Simulation summary

crystal & symmetry & system & method & remark & result \\
\hline
Ga9NAs8 & P31m & neutral Ga monovacancy (site 1 of 4), 36 atoms/cell & r²SCAN & - & calculated energy separation between the highest filled and lowest empty states 0.000 eV \\
CdHg2Zn2Se5 & F222 & - & BEEF-vdW & - & calculated energy separation between the highest filled and lowest empty states 0.114 eV \\
Sn3Ge8Si & Pmm2 & In substituting for Ge (site 5 of 8), 1 in 16 & HSE & - & calculated energy separation between the highest filled and lowest empty states 0.000 eV \\
modified spinel Mg2SiO4 & - & Na atom occupying a Mg lattice site (site 1 of 3), 1 of 8 replaced & DD-r2SCANH & - & calculated energy separation between the highest filled and lowest empty states 0.000 eV; cell spin magnetic moment 1 μB; maximum atom-resolved spin moment 0.372 μB \\
Ga3B2P5 & R3m & Zn atom occupying a Ga lattice site (site 3 of 3), 1 of 9 replaced & HSE & - & calculated energy separation between the highest filled and lowest empty states 0.000 eV \\
ordered Hf0.5Ti0.5Se2 & P-3m1 & In atom occupying a Hf lattice site, 1 of 6 replaced & HSE06+D3(BJ) & - & calculated energy separation between the highest filled and lowest empty states 0.000 eV \\
InGa6As6Sb & Cm & neutral In-on-Ga antisite defect (site 1 of 6), 42 atoms/cell & HSE & doubtful: the k-mesh, or the interpolation on it, may be too coarse & calculated energy separation between the highest filled and lowest empty states 0.056 eV \\
ordered In0.6Al0.4As0.2Sb0.8 & Imm2 & neutral Sb-on-In antisite defect (site 3 of 3), 30 atoms/cell & HSE & - & calculated energy separation between the highest filled and lowest empty states 0.262 eV \\
Cs2AgCuBr6 & I4/mmm & Ba atom occupying a Cs lattice site, 25% Ba-doped & HSE & - & calculated energy separation between the highest filled and lowest empty states 0.000 eV \\
Ga2S2Te & I4_1md & Sb atom occupying a S lattice site, 1 of 12 replaced & HSE & - & calculated energy separation between the highest filled and lowest empty states 0.000 eV \\
In3N2P & Cc & neutral N-on-P antisite, 36-atom cell & r²SCAN & - & calculated energy separation between the highest filled and lowest empty states 0.000 eV \\
Cu2HgGeS3Te & Cm & - & GGA-PBEsol & - & calculated energy separation between the highest filled and lowest empty states 0.015 eV \\
antifluorite Mg2Ge & - & Au atom occupying a Mg lattice site, 1 of 16 replaced & mBEEF & doubtful: the moment doesn't fit the electron count, so bands are partly filled on this k-mesh & calculated energy separation between the highest filled and lowest empty states 0.000 eV \\
ordered In0.25Ga0.5Al0.25As & Pmm2 & neutral Ga monovacancy (site 1 of 2), 32 atoms/cell & r2SCAN+D4 & - & calculated energy separation between the highest filled and lowest empty states 0.000 eV \\
In6PAs2Sb3 & P3m1 & - & MS0 & - & calculated energy separation between the highest filled and lowest empty states 0.000 eV \\
Cd4Hg4S5Te3 & Pm & Zn substituting for Cd (site 1 of 4), 1 in 8 & GGA-PBEsol & - & calculated energy separation between the highest filled and lowest empty states 0.000 eV \\
Ag2CdSnSe4 & I-42m & P atom occupying a Se lattice site, 1 of 20 replaced & GGA-PBEsol & doubtful: the moment doesn't fit the electron count, so bands are partly filled on this k-mesh & calculated energy separation between the highest filled and lowest empty states 0.000 eV \\
In6N4PAs & P3m1 & O substituting for N (site 3 of 4), 1 in 12 & HSE & - & calculated energy separation between the highest filled and lowest empty states 0.000 eV \\
HfGeO4 & I41/a & Ru substituting for Hf, 25% Ru & r²SCAN & - & calculated energy separation between the highest filled and lowest empty states 0.702 eV \\
Ga7PSb6 & P1 & neutral Sb vacancy (site 1 of 6), 28-atom cell & LAK & - & calculated energy separation between the highest filled and lowest empty states 0.000 eV \\
Ta2S & - & Cl atom occupying a S lattice site in a sheet, 1 of 8 replaced & HSE & - & calculated energy separation between the highest filled and lowest empty states 0.000 eV \\
ordered Ga0.375Al0.625As0.75Sb0.25 & Cm & Te atom occupying a Sb lattice site (next to 3 Al and 1 Ga), 1 of 6 replaced & HSE & - & calculated energy separation between the highest filled and lowest empty states 0.000 eV \\
SiSe2 & P2_1/c & Sb atom occupying a Se lattice site (site 2 of 4), 1 of 16 replaced & HSE06+D3(BJ) & - & calculated energy separation between the highest filled and lowest empty states 1.102 eV; cell spin magnetic moment 1 μB; maximum atom-resolved spin moment 0.327 μB \\
orthorhombic BaSi2 & Pnma & Tl substituting for Si (site 3 of 3), 1 in 16 & RS-DDH & - & calculated energy separation between the highest filled and lowest empty states 0.223 eV; cell spin magnetic moment 1 μB; maximum atom-resolved spin moment 0.126 μB \\